an extra Ga atom in amorphous Zn2SiO4 (charge +3, mean over cells) was studied in HSE06 on r2SCAN geometries (remark: not checked against measurements; a learned potential made the glass; a lower path may be missing), where its barrier for 10 Å migration out of its deepest site equals 2.66 eV.
Within DD-PBE0 on r2SCAN geometries, an extra W atom in porous organosilicate glass (SiCOH) with two methyl groups to three Si (charge 0, mean over cells) (remark: not checked against measurements; the glass is a bond-switching model; a saddle is unconfirmed; a lower path may be missing; charge or spin leaves the guest in some cells; an electronic state is unsure) is found to have a barrier for 10 Å migration out of its deepest site of 5.03 eV.
Within PBEsol on r2SCAN geometries, tungsten interstitial in amorphous LaAlO3 (charge state +4, averaged over cells) (remark: not checked against measurements; a learned potential made the glass; a lower path may be missing) is found to have a barrier for 10 Å migration out of its deepest site of 3.17 eV.
Within PBEsol on r2SCAN geometries, a single Sc atom inserted into an amorphous SiN:H network with 20 at.% H (charge state +1, averaged over cells) (remark: not checked against measurements; the glass is a bond-switching model; a lower path may be missing; the guest binds to a flaw of the glass in some cells) is found to have a barrier for 10 Å migration out of its deepest site of 3.40 eV.
an extra Rh atom in amorphous SnO2 (charge +3, mean over cells) was studied in PBEsol on r2SCAN geometries (remark: not checked against measurements; a learned potential made the glass; charge or spin leaves the guest in some cells), where its barrier for 10 Å migration out of its deepest site equals 4.29 eV.
Within DD-PBE0 on r2SCAN geometries, an interstitial Ti in organosilicate glass (SiCOH) with a methyl-to-Si ratio of 1 (charge state 0, averaged over cells) (remark: not checked against measurements; the glass is a bond-switching model; a saddle is unconfirmed; an electronic state is unsure; a lower path may be missing) is found to have a barrier for 10 Å migration out of its deepest site of 4.29 eV.
Within PBEsol on r2SCAN geometries, rhodium interstitial in amorphous LaAlO3 (charge state 0, averaged over cells) (remark: not checked against measurements; a learned potential made the glass) is found to have a barrier for 10 Å migration out of its deepest site of 1.56 eV.
Within HSE06 on r2SCAN geometries, Nb interstitial in hydrogenated amorphous silicon carbonitride (a-SiCN:H, 39 at.% H) (charge state 0, averaged over cells) (remark: not checked against measurements; the glass is a bond-switching model; a saddle is unconfirmed; a lower path may be missing; charge or spin leaves the guest in some cells; an electronic state is unsure) is found to have a barrier for 10 Å migration out of its deepest site of 4.21 eV.
Within PBEsol on r2SCAN geometries, calcium interstitial in amorphous In2O3 (charge state +2, averaged over cells) (remark: not checked against measurements; a learned potential made the glass) is found to have a barrier for 10 Å migration out of its deepest site of 2.53 eV.
one excess Be atom in organosilicate low-k dielectric (SiCOH) with 1/4 of bridges as CH2 (charge state 0, averaged over cells) was studied in r2SCAN+rVV10 on r2SCAN geometries (remark: not checked against measurements; the glass is a bond-switching model; charge or spin leaves the guest in some cells; a lower path may be missing), where its barrier for 10 Å migration out of its deepest site equals 2.91 eV.
Within r2SCAN+rVV10 on r2SCAN geometries, Ti interstitial in hydrogenated amorphous silicon carbonitride (a-SiCN:H, 39 at.% H) (charge state 0, averaged over cells) (remark: not checked against measurements; the glass is a bond-switching model; a lower path may be missing) is found to have a barrier for 10 Å migration out of its deepest site of 3.74 eV.
rhodium interstitial in amorphous Ge2As3Se5 (charge state 0, averaged over cells) was studied in r²SCAN (remark: not checked against measurements; a learned potential made the glass; charge or spin leaves the guest in some cells; the guest binds to a flaw of the glass in some cells; the glass settles at the lowest site, which raises the barrier), where its barrier for 10 Å migration out of its deepest site equals 1.61 eV.